{"formula": "a Ga vacancy near the interface of pseudomorphic Al0.5Ga0.5N on GaN(0001)", "case": "6.2 Å into the GaN from interface 1, the Ga face, (0001), of GaN against Al0.5Ga0.5N, at a site bonded to 4 N", "xc": "TASK", "remark": "one site in one model; the same calculation in HSE06 missed its lab check", "effective correlation energy U_eff at charge state -1 [eV]": 0.44, "effective correlation energy U_eff at charge state -2 [eV]": 0.43}
{"formula": "interstitial H near the interface of SiO2 on Si(001) subjected to 1.5% biaxial compressive strain", "case": "1.4 Å into the amorphous SiO2 from interface 1, bonded to 1 Si at charge +1, bonded to 1 O at charge -1", "xc": "HSE", "remark": "one site in one model; its rebonding leaves an atom further out short of a bond; the H stays a proton, with its electrons on the stack's own atoms; this method missed its lab check", "effective correlation energy U_eff at charge state 0 [eV]": -0.39}
{"formula": "interstitial C defect in the near-interface region of a SiO2/4H-SiC(11-20) stack", "case": "1.3 Å into the amorphous SiO2 from interface 2, bonded to 1 C + 1 H + 1 O + 1 Si at charge +2, bonded to 1 O + 2 Si at charge -2", "xc": "HSE", "remark": "one site in one model; includes a wider rearrangement of the stack; the defect moves or rebonds away from this site; this method missed its lab check", "effective correlation energy U_eff at charge state 0 [eV]": 4.17, "effective correlation energy U_eff at charge state -1 [eV]": -0.64}
{"formula": "O interstitial near the amorphous SiO2/amorphous InGaZnO4 interface", "case": "3.7 Å into the amorphous InGaZnO4 from interface 1, bonded to 1 O at charge +2, bonded to 2 Ga + 1 In at charge -2", "xc": "r²SCAN", "remark": "one site in one model; includes a wider rearrangement of the stack; the defect moves or rebonds away from this site; its depth differs with its charge; the same calculation in HSE06 missed its lab check", "effective correlation energy U_eff at charge state 0 [eV]": 0.93}